{"compound": "SrPd2Al9", "space_group": "I41/amd", "method": "r2SCAN", "colour parameter L*": 86, "color coordinate a*": 0.00, "b* (CIELAB color)": 1, "metric chroma C*ab": 1}
{"compound": "fcc Y", "space_group": "Fm-3m", "method": "r2SCAN", "colour parameter L*": 80, "color coordinate a*": -2, "b* (CIELAB color)": 2, "metric chroma C*ab": 3}
{"compound": "Co5PdS8", "space_group": "F-43m", "method": "r2SCAN", "colour parameter L*": 72, "color coordinate a*": -1, "b* (CIELAB color)": 2, "metric chroma C*ab": 3}
{"compound": "Nb5V2Mo5", "space_group": "C2/m", "method": "r2SCAN", "colour parameter L*": 82, "color coordinate a*": 0.00, "b* (CIELAB color)": 1, "metric chroma C*ab": 1}
{"compound": "NbVWMo", "space_group": "F-43m", "method": "r2SCAN", "colour parameter L*": 80, "color coordinate a*": -1, "b* (CIELAB color)": 0.00, "metric chroma C*ab": 1}
{"compound": "SrMgNi", "space_group": "Immm", "method": "r2SCAN", "colour parameter L*": 82, "color coordinate a*": -1, "b* (CIELAB color)": 3, "metric chroma C*ab": 3}
{"compound": "Sc4InC2As", "space_group": "P-6m2", "method": "r2SCAN", "colour parameter L*": 76, "color coordinate a*": 0.00, "b* (CIELAB color)": 7, "metric chroma C*ab": 7}
{"compound": "La3Si4", "space_group": "Immm", "method": "r2SCAN", "colour parameter L*": 74, "color coordinate a*": 0.00, "b* (CIELAB color)": 10, "metric chroma C*ab": 10}
{"compound": "Y5PdIn2", "space_group": "Pbam", "method": "r2SCAN", "colour parameter L*": 76, "color coordinate a*": 3, "b* (CIELAB color)": 11, "metric chroma C*ab": 11}
{"compound": "Ag2TaBr8", "space_group": "P2/m", "method": "r2SCAN+rVV10", "colour parameter L*": 55, "color coordinate a*": 1, "b* (CIELAB color)": 8, "metric chroma C*ab": 8}
{"compound": "Y3Ga2Si2", "space_group": "C2/m", "method": "r2SCAN", "colour parameter L*": 72, "color coordinate a*": 2, "b* (CIELAB color)": -2, "metric chroma C*ab": 3}
{"compound": "NbCuGa", "space_group": "Amm2", "method": "r2SCAN", "colour parameter L*": 79, "color coordinate a*": 0.00, "b* (CIELAB color)": 7, "metric chroma C*ab": 7}
{"compound": "Y2Pd3AgGe4", "space_group": "P-4m2", "method": "r2SCAN", "colour parameter L*": 75, "color coordinate a*": 7, "b* (CIELAB color)": 7, "metric chroma C*ab": 10}
{"compound": "Ag2Zn2Ga", "space_group": "P4/mbm", "method": "r2SCAN", "colour parameter L*": 93, "color coordinate a*": 0.00, "b* (CIELAB color)": 2, "metric chroma C*ab": 2}
{"compound": "Li2Cu2HfTe4", "space_group": "C2/m", "method": "r2SCAN+rVV10", "colour parameter L*": 67, "color coordinate a*": 1, "b* (CIELAB color)": 10, "metric chroma C*ab": 10}
{"compound": "Ta2V", "space_group": "Cmcm", "method": "r2SCAN", "colour parameter L*": 83, "color coordinate a*": -2, "b* (CIELAB color)": 0.00, "metric chroma C*ab": 2}